DFT results

[rev-vdW-DF2] dissociation of adsorbed CH3CH2OH into adsorbed CH2CH2OH and H on Ir(111) with 1.9 preadsorbed Cp ligands per nm², simulation cell of 1.61 nm² in the surface plane (remark: this method missed its lab check on clean surfaces' barriers; the layer has a lower arrangement that the search missed; it binds differently on the clean surface; the clean surface's cell may differ in width): coverage-induced shift of the transition-state energy from its clean-surface value, both relative to the gas phase = 0.31 eV
[RPBE//rev-vdW-DF2] I transfer to the surface (AlI3* → AlI2* + I*) on the Al-terminated Al3Ti(110) slab with a preadsorbed F layer of 15.0 atoms nm⁻², simulation cell of 1.4 nm² in the surface plane (remark: the layer has a lower arrangement that the search missed; the surface itself rearranges; the layer rearranges into a higher form than its reference, and a lower one may exist; may include a further rebuilding of the surface; only an estimate, as no saddle converged; it binds differently on the clean surface): coverage-induced shift of the transition-state energy from its clean-surface value, both relative to the gas phase = 2.70 eV
[r2SCAN+rVV10//rev-vdW-DF2] reaction Ru(CH3)Cp(CO)2* → RuCp(CO)2* + CH3* on Ru(0001) precovered with 1.9 (Cp) per nm², simulation cell of 1.59 nm² in the surface plane (remark: the same calculation in rev-vdW-DF2 missed its lab check on clean surfaces' barriers; the clean surface's value is doubtful): coverage-induced shift of the transition-state energy from its clean-surface value, both relative to the gas phase = 0.17 eV
[r2SCAN+rVV10//rev-vdW-DF2] the reaction H2* → 2 H* on Mo(321) precovered with 3.0 (CH3)3CN per nm², 1.67 nm² cell (remark: the same calculation in rev-vdW-DF2 missed its lab check on clean surfaces' barriers; the layer has a lower arrangement that the search missed; the layer rearranges into a higher form than its reference, and a lower one may exist; the search may have missed a lower arrangement of the layer; the clean surface's cell may differ in width; the top lies below the separated reactants or products): coverage-induced shift of the transition-state energy from its clean-surface value, both relative to the gas phase = 0.27 eV
[RPBE//rev-vdW-DF2] the reaction SiH2I2* → SiH2I* + I* on Co/Si-terminated CoSi(100) precovered with 13.7 Si per nm², 1.17 nm² cell (remark: it binds differently on the clean surface): coverage-induced shift of the transition-state energy from its clean-surface value, both relative to the gas phase = 1.90 eV
[r2SCAN+rVV10//rev-vdW-DF2] reaction AlH3(N(CH3)3)* → AlH3* + N(CH3)3* on Al-terminated RuAl(100) precovered with 1.9 chd per nm², 1.61 nm² cell, chd: 1,3-cyclohexadiene (remark: the same calculation in rev-vdW-DF2 missed its lab check on clean surfaces' barriers; only an estimate, as no saddle converged; the clean surface's cell may differ in width): coverage-induced shift of the transition-state energy from its clean-surface value, both relative to the gas phase = 0.11 eV
[optB88-vdW//rev-vdW-DF2] reaction SiH2I2* → SiHI2* + H* on Si-terminated MnP-type RhSi(011) (axes b < a < c) precovered with 4.4 PF3 per nm², simulation cell of 1.58 nm² in the surface plane (remark: the same calculation in rev-vdW-DF2 missed its lab check on clean surfaces' barriers; it binds differently on the clean surface; the clean surface's value is doubtful): coverage-induced shift of the transition-state energy from its clean-surface value, both relative to the gas phase = 1.13 eV
[rev-vdW-DF2] H2O* dissociation to OH* and H* on the Rh(211) surface with 1.7 preadsorbed EtCp ligands per nm², simulation cell of 1.78 nm² in the surface plane (remark: this method missed its lab check on clean surfaces' barriers; the clean surface's cell may differ in width): coverage-induced shift of the transition-state energy from its clean-surface value, both relative to the gas phase = 0.12 eV
[rev-vdW-DF2] reaction Cu(dmap)2* → Cu(dmap)* + dmap* on Al-terminated θ-CuAl2(001) precovered with 2.7 CH3CH(CH2)CH3 per nm², 1.83 nm² cell, dmap: 1-dimethylamino-2-propoxide (remark: this method missed its lab check on clean surfaces' barriers; the surface itself rearranges; the layer rearranges into a higher form than its reference, and a lower one may exist; the search may have missed a lower arrangement of the layer; it binds differently on the clean surface; the clean surface's value is doubtful): coverage-induced shift of the transition-state energy from its clean-surface value, both relative to the gas phase = 0.64 eV
[r2SCAN+rVV10//rev-vdW-DF2] reaction Ni(PF3)* → Ni* + PF3* on Ni-terminated δ-Ni2Si(100) (axes b < a < c) precovered with 15.3 Si per nm², simulation cell of 1.05 nm² in the surface plane (remark: the same calculation in rev-vdW-DF2 missed its lab check on clean surfaces' barriers; it binds differently on the clean surface; the clean surface's value is doubtful): coverage-induced shift of the transition-state energy from its clean-surface value, both relative to the gas phase = 0.52 eV
[optB88-vdW//rev-vdW-DF2] H transfer to the surface (SiH3N(CH3)2* → SiH2N(CH3)2* + H*) on the Si-terminated NbSi2(10-12) slab with a preadsorbed Br layer of 6.5 atoms nm⁻², simulation cell of 1.53 nm² in the surface plane (remark: the same calculation in rev-vdW-DF2 missed its lab check on clean surfaces' barriers; the surface itself rearranges; the layer rearranges into a higher form than its reference, and a lower one may exist; getting through the layer probably has a higher barrier; it binds differently on the clean surface): coverage-induced shift of the transition-state energy from its clean-surface value, both relative to the gas phase = 1.59 eV
[rev-vdW-DF2] surface reaction Si2Cl6* → SiCl2SiCl3* + Cl* on silicon-terminated tetragonal MoSi2(112) precovered with 8.1 CO/nm², simulation cell of 1.24 nm² in the surface plane (remark: this method missed its lab check on clean surfaces' barriers; the layer has a lower arrangement that the search missed; the surface itself rearranges; the layer rearranges into a lower form than its reference; may include a further rebuilding of the surface; only an estimate, as no saddle converged; the clean surface's value is doubtful; it binds differently on the clean surface): coverage-induced shift of the transition-state energy from its clean-surface value, both relative to the gas phase = 1.37 eV